Calculated properties

At the r2SCAN+rVV10 level, adsorption structure of CO₂ on bare, non-hydroxylated m-HfO₂(001) (coverage 0.95 per nm², intact) (remark: the surface is metastable, as it has a lower form) shows a shortest bond from adsorbate C to surface Hf of 2.65 Å, a shortest bond from adsorbate O to surface Hf of 2.28 Å, a shortest bond from adsorbate C to surface O of 1.30 Å and a largest change in C-O bond length on adsorption of 0.147 Å.
According to LAK with a full core hole on r2SCAN geometries, the mean spectrum of 8 random O atoms in amorphous Ga-Zn-O with Ga:Zn = 2:1 (defect-free, quenched sample 1, 1 eV broadening, energy scale calibrated to ZnO's measured peak) (remark: not checked against measurements; a learned potential made the glass) has a peak cross-section of the O K-edge absorption (the only peak) of 1.09 Mb.
At the ωB97M-V//ωB97X-D3(BJ) level, gaseous SiCpH2⁻ (anion of: (cyclopentadienyl)dihydridosilicon) shows a ground-state spin multiplicity of 1.
According to r2SCAN+rVV10, the reaction Zn-O + H2S → Zn-SH + H-O of one molecule with one Zn-O bond in InGaZnO₄ glass (at one 1.92 Å bond picked as typical, with the attacked Zn bonded to 4 O, and the leaving O to 1 Ga, 1 Zn and 1 In at angles of 110° and 113° to the bond, before the molecule comes) (remark: a learned potential made the glass) has a Bader charge of the attacked Zn of 1.29 e and a Bader charge of the leaving O of -1.28 e.
At the PBEsol ΔSCF on r2SCAN+rVV10 geometries level, a Ga atom (in C2H6Ga; bonded to 2 C, and to 2 O of the surface) of reacted GaMe3 (split into C2H6Ga (on O) and CH3 (on Ga)) on clean β-Ga₂O₃(010) slab (coverage 0.73 per nm²) (remark: not checked against measurements; the surface is metastable, as it has a lower form; other products may be lower) shows a core-level Ga 2p3/2 binding-energy shift (relative to Ga bonded to 3 C in gaseous GaMe3) of -0.30 eV.
At the r2SCAN+rVV10 level, initially bare Rh(100), after adsorbing 0.9 H per nm² (1.15 nm² cell) (remark: from a provisional projection; its electronic state is in doubt) shows a mean H-Rh ICOHP (added H bonded to 2 Rh) of -2.19 eV and a mean H-Rh bond order ICOBI (added H bonded to 2 Rh) of 0.34.
At the r²SCAN level, an O atom (bonded to 2 Ga and 1 Zn at 1.84 to 1.95 Å) in amorphous Ga-Zn-O with Ga:Zn = 1:2 (defect-free, quenched sample 7) (remark: such values missed their lab check; a learned potential made the glass) shows a quadrupole coupling C_Q of ¹⁷O of 4.52 MHz and a field-gradient asymmetry η of 0.46.
At the RPBE on r2SCAN geometries level, the recoil ejection of F from the surface of initially clean Al(110) surface with F at a coverage of 6.7 × 10¹⁴ cm⁻² (kick along the outward normal to the F atom, which has 1 F-Al bond to the surface and is outermost, 0.90 nm² cell at 0 K) (remark: the same calculation in r2SCAN missed its lab check on differences between elements' cohesive energies) shows a frozen-atom removal energy (to take neutral F far away with every atom frozen) of 6.90 eV.
At the RPBE//r2SCAN+rVV10 level, the reaction 1/2 N2(g) → N(surface) on rearranged bare-surface C54-TiSi₂(001) with 5.1 N atoms per nm² adsorbed (1.57 nm² cell) (remark: not checked against measurements; a rebuilt layer, which a real surface needn't reach) shows a mean reaction energy (from zero up to this coverage) of -1.00 eV and a mean reaction energy (from 3.8 per nm² up to this coverage) of -0.82 eV.
At the ωB97M-V/SMD//B3LYP-D4 level, the wet-etch step in which aqueous F⁻ together with NH₄⁺ breaks the Si-N bond of Si(CH₃)₂(NH₂)-NHSiH₃ (cluster model for SiCN) (3 further explicit waters, etchant at 1 mol/L, its parts already together, associative path) (remark: this method missed its lab check; ωB97M-V's Si-N barriers are far below those from measured etch rates) shows a Gibbs energy barrier at 25 °C (largest rise from the reactants or any minimum reached first) of 66.5 kJ/mol and a log10 of the Eyring rate per bond in s⁻¹ (25 °C, 1 mol/L of preassociated etchant) of 1.2.
According to ωB97M-V/SMD//B3LYP-D4, the aqueous cleavage of the Sc-O bond of ScF2(H2O)-OSc(OH)2(H2O) (a cluster model of Sc2O3) by F⁻ (3 further explicit waters, etchant at 1 mol/L, a path on which the metal first binds the new group) (remark: this method missed its lab check; the metal has fewer neighbors than in many solids, so may react far more easily than its film; the metal may hold too few waters; ωB97M-V's barriers on metals are below measured ones; forms with a further bridge, which can be much lower, were left out) has a gas-phase electronic part of the Gibbs energy barrier at 25 °C of -31.3 kJ/mol, a continuum solvation part of the Gibbs energy barrier at 25 °C of 92.2 kJ/mol, a zero-point part of the Gibbs energy barrier at 25 °C of -13.6 kJ/mol, a thermal enthalpy part of the Gibbs energy barrier at 25 °C of -6.7 kJ/mol and an entropic (-TΔS) part of the Gibbs energy barrier at 25 °C of 12.6 kJ/mol.
According to r²SCAN, polar orthorhombic (Pca21) Hf0.5Zr0.5O2 with Sr on 6.25% of the cation sites and compensating vacancies on 3.12% of the O sites ((001) film at 0% biaxial strain, one quasi-random Hf15Zr15Sr2O62 cell, uniform polarization reversal with oxygen crossing the cation planes, through Pbcm) (remark: the same calculation in r2SCAN+rVV10 missed its lab check; real films switch at far lower fields) has an intrinsic coercive field from the path's steepest slope (forward) of 17.8 MV/cm and an intrinsic coercive field from the path's steepest slope (backward) of 18.0 MV/cm.
At the HSE06-D3(BJ)//r2SCAN+rVV10 level, the etch step (*N)2(*NH)SiF + HF(g) + HF(g) → (*N)(*NH)SiF2 + *NH + HF(g) (HF breaking the Si-N back bond (to *N), with a second HF as the proton's relay) on β-Si3N4(0001) with 6.0 F and 6.0 NH per nm² (1.50 nm² cell) (remark: one edge is a state of the slab's back; the product has a lower form) shows a calculated gap of the thin slab with its surface states (after the step, with any gaseous product gone) of 5.01 eV, a highest occupied level of the slab (after the step, with any gaseous product gone, relative to vacuum) of -6.92 eV and a lowest unoccupied level of the slab (after the step, with any gaseous product gone, relative to vacuum) of -1.91 eV.
At the r²SCAN level, N substituting for Si at the C-core vacancy-type Frank partial dislocation in silicon carbide (SiC) [P6₃mc] (4H polytype, Burgers vector 1/4[0001], line along ⟨11-20⟩, fault plane (0001), lowest core structure found, one defect per 12.3 Å of line) shows a distance from N to its nearest atom (at the core, charge +1) of 1.47 Å, a Löwdin charge of N (at the core, charge +1) of -0.21 e, a distance of its best site from the core's centre (charge +1) of 1.2 Å and an excess Voronoi volume of its best site in the clean core (charge +1) of -1.9 %.
According to LAK with a full core hole on r2SCAN geometries, an O atom (neighbours Zn at 2.05 Å (which has 4 O), In at 2.15 Å (5 O), In at 2.16 Å (6 O), In at 2.41 Å (6 O); 2.56 Å from the defect) at an O vacancy (charge +2; the missing O was bonded to 3 In and 2 Zn; nearest metals In at 2.3 Å, Zn at 2.5 Å, In at 2.5 Å, Zn at 2.5 Å and In at 2.6 Å) in amorphous In-Ga-Zn-O (In:Ga:Zn = 4:1:1) (remark: such values missed their lab check; a learned potential made the glass; includes a lasting rearrangement of the glass) has a shift of the onset of the O K-edge absorption (relative to the same atom without the defect) of -0.52 eV and a shift of the centroid of the O K-edge absorption (relative to the same atom without the defect) of -0.02 eV.
According to HSE06, a near-interface hydrogen interstitial in a-Al₂O₃/bixbyite-In₂O₃(001) (2.6 Å into the bixbyite In2O3 from interface 2, bonded to 1 O at charge +1, bonded to 1 Al + 1 In at charge -1) (remark: one site in one model; its depth differs with its charge) has a net spin moment (charge state -1) of 0.00 μB, a length of the H atom's shortest bond, to Al (charge state -1) of 1.791 Å and an intrinsic atomic orbital (IAO) charge of the H atom (charge state -1) of -0.23 e.
According to r2SCAN molecular dynamics, one impact of a neutral 50 eV Ar atom on Mo(110), with half a layer of O in threefold hollows (2×1) (incident at 30° from the normal, on a line that passes 0.18 Å from Mo at the top and 1.82 Å from O 1.1 Å above the top, slab at 0 K, depths below the host's highest atom, negative above it) (remark: one trajectory, not a mean) has a kinetic energy of the slab (at 24.7 fs) of 8.48 eV, a kinetic energy of the slab (at 35.4 fs) of 32.21 eV, a kinetic energy of the slab (at 45.3 fs) of 21.90 eV, a kinetic energy of the slab (at 54 fs) of 21.90 eV, a kinetic energy of the slab (at 62.6 fs) of 23.03 eV and a kinetic energy of the slab (at 71.2 fs) of 19.83 eV.
According to CCSD(T)//ωB97X-D3(BJ), gaseous La(NH2)(OEt)2 (name: amidodiethoxolanthanum) (remark: not checked against measurements) has a vertical ionization energy of 8.39 eV, an adiabatic ionization energy of 7.44 eV and a vertical electron affinity of 0.34 eV.
According to DD-r2SCAN, the (Au_Si + Hᵢ) complex in c-silicon (in its lowest form at each charge) (remark: the spin is unsure) has a transition level above valence band (+1/0) of 0.21 eV, a pressure coefficient of the transition level's height above the valence band (+1/0) of -1 meV/GPa and a pressure coefficient of the transition level's depth below the conduction band (+1/0) of -16 meV/GPa.
According to harmonic transition-state theory on r2SCAN+rVV10//rev-vdW-DF2, CH₄* dissociating to CH₃* + H* on Al/Cu-terminated θ-CuAl₂(101) (remark: the same calculation in rev-vdW-DF2 missed its lab check on barriers) has a log10 of the forward rate constant in s⁻¹ (200 °C) of -4.1, a log10 of the forward rate constant in s⁻¹ (300 °C) of -1.6, a log10 of the forward rate constant in s⁻¹ (400 °C) of 0.2, a log10 of the backward rate constant in s⁻¹ (300 °C, per site at unit coverages) of -1.1 and a log10 of the reaction probability per collision from the gas (300 °C) of -12.9.
According to HSE06, a C atom (bonded to 1 H at 1.11 Å and 3 Si at 1.88 to 1.91 Å; bonded to the added H; 0.6 Å into the 4H-SiC from the interface at the Si face (0001) of 4H-SiC) at Al on Si's site with added H (charge 0; 1.5 Å into the 4H-SiC from the interface at the Si face (0001) of 4H-SiC) in a stack of nitrided SiO₂/4H-SiC (polar faces) (remark: one small model of the interface) has an intrinsic-atomic-orbital (IAO) charge of C (ground state) of -1.06 e.
According to TASK, a Ga dangling bond (backed by three N) with Si in place of the Ga near the interface of SiO2 on the polar faces of Al0.25Ga0.75N (0.5 Å into the Al0.25Ga0.75N from interface 1, the metal face, (0001), of Al0.25Ga0.75N against SiO2) (remark: one site in one model; a nearby site is lower; a lower state of another sort isn't counted; the same calculation in HSE06 missed its lab check) has a transition level above valence band of Al0.25Ga0.75N (+2/+1) of 1.58 eV.
According to r2SCAN+rVV10//rev-vdW-DF2, the reaction 2 Ni(CH2CHCH2)Cp(g) + 7 Al(CH3)3(g) + 17/2 H2(g) → Ni2Al3(s) + 2 Al(CH2CHCH2)(CH3)2(g) + 2 AlCp(g) + 17 CH4(g) (remark: this method missed its lab check, putting depositions too far uphill) has an electronic reaction energy of -14.65 eV, a reaction free energy with each gas at 1 bar (200 °C) of -13.74 eV, a reaction free energy with each gas at 1 bar (300 °C) of -13.85 eV and a reaction free energy with each gas at 1 bar (400 °C) of -13.89 eV.
At the ωB97X-D3(BJ) level, the reactant complex of the gas-phase ligand exchange ZrH2F2 + AlH3 → ZrH3F + AlH2F (singlet) shows a Zr-F distance (bond that the reaction breaks) of 1.90 Å, a Zr-F Mayer bond order (bond that the reaction breaks) of 0.95, a Al-H distance (bond that the reaction breaks) of 1.70 Å, a Al-H Mayer bond order (bond that the reaction breaks) of 0.56, a Zr-H distance (bond that the reaction forms) of 2.05 Å and a Zr-H Mayer bond order (bond that the reaction forms) of 0.39.